Simulation summary

| Formula | Space group | System | Method | Result |
|---|---|---|---|---|
| (102) ScNi$_3$ surface | Pmc2$_1$ | - | DFT (r2SCAN) | surface energy 2.12 J/m2 |
| aluminum monotelluride | R$\bar{3}$m | - | HSE06+D3 | formation energy -0.39 eV/atom |
| BaZn$_3$(NH$_2$)$_3$ClF$_4$ | P1 | - | derived from HSE06, and from the study of self-trapping (r2SCAN, with the carrier's self-interaction removed), with any spin-orbit correction | calculated band gap, with any spin-orbit shift, less the depth of the self-trapped hole's level 1.94 eV |
| Re$_3$Al$_2$B | P4$_1$32 | - | DFT (r2SCAN) | calculated band gap 0.00 eV |
| Ba5MgSc2Mo2O15 | P63/mmc | - | hybrid DFT (HSE06) | calculated least direct gap 3.08 eV; density 5.94 g/cm³; energy above competing phases 41 meV/atom |
| Ag$_{15}$Sn$_2$P$_{15}$N$_{32}$ | I$\bar{4}$ | - | hybrid DFT (HSE06) | volume 11.4 Å³/atom |
| NiCu2Au5 | Pbam | (031) surface, no spin | DFT (r2SCAN) | surface energy 1.21 J/m2 |
| ScHf$_2$PtGeSi | Cmcm | - | DFT (r2SCAN) | volume 18.5 Å³/atom |
| NiTh$_2$S$_4$ | P2$_1$ | - | DFT (r2SCAN) | formation energy -1.89 eV/atom |
| Li$_2$CdGeO$_4$ | I$\bar{4}$2m | - | hybrid DFT (HSE06) | calculated band gap 3.91 eV |
| magnesium pyrovanadate | P2$_1$/c | - | hybrid DFT (HSE06) | calculated band gap 4.23 eV |
| Cd4Ta3SbO14 | R-3m | - | hybrid DFT (HSE06) | magnetic moment 0.00 μB/atom |